Compound; Symmetry; System; Theory; Remark; Conduction-band effective mass [m_0]; lab value
AgAl2S3I; Cm; -; mBJ; -; 0.35; -
K2TeI6; I4/m, no. 87; -; WC; -; 0.57; -
HfZrS4; P-3m1, no. 164; -; HSE06+D3(BJ); -; 0.76; -
Sr2B2SiO7; P-421m; -; SCAN; -; 0.56; -
Al5As3Se3; Pmm2; at 1.5 GPa; mBJ; doubtful; 0.38; -
C7H8Cl2O4; C2; at 4 GPa; HSE06+D3; -; 3.80; -
SOI2; P21/m, no. 11; at the lattice parameters of SOBr2; rev-vdW-DF2; doubtful; 0.94; -
Zr3Pt2NiGe3; P3m1; -0.5% biaxial strain in the (11-20) plane; r2SCAN+SOC; doubtful; 1.21; -
BeHg2Te3; Cmc21; -; r²SCAN; -; 0.07; -
SiO2; I-42d, no. 122; at 6 GPa; GGA-PBEsol; -; 0.49; SiO2 (amorphous): electron mass = 0.5 m_e (film, tunnelling effective mass, thermally grown thin oxide, Fowler-Nordheim tunnelling)
BaTeWO6; P3, no. 143; -; GGA-PBEsol; doubtful: two programs disagree under PBEsol; 5.44; -
palmierite-type Sr3V2O8; -; biaxially strained by +3% in the (0001) plane; r²SCAN; -; 2.23; -
PF3; P63, no. 173; at 1 GPa; MVS; doubtful; 2.16; -
C8H14O6Se2; P-1, no. 2; -; r2SCAN+D3(BJ); doubtful; 1.63; -
scheelite-type CaMoO4; I41/a; -; mBJ; -; 3.64; -
InAl4As4Sb; I-4m2; +1.6% biaxial strain in the (001) plane; LAK; -; 0.18; -
CaZn2O3; P3m1, no. 156; at 3 GPa; GLLB-SC; -; 0.33; -
SrScAgTe3; P21/m, no. 11; -; WC; -; 0.44; -
Si2GeC3; Cm, no. 8; under biaxial strain of +1.6% in the (100) plane, other dimensions fixed; GFN1-xTB (tight binding); -; 0.76; -
Mg2HgZn2Te5; I-4m2, no. 119; -; r2SCAN+D4; -; 0.13; -
NaZrPO5; C2/c, no. 15; -; GGA-PBEsol; -; 1.33; -
RbCdCl2Br; P4/mmm, no. 123; uniaxial strain ε = +1% along [001]; HSE; -; 0.24; -
MgCu2TiTe4; I-42m, no. 121; -; WC; -; 0.80; -
Zn3Al3Si2TaO14; P321, no. 150; -; r²SCAN; -; 0.47; -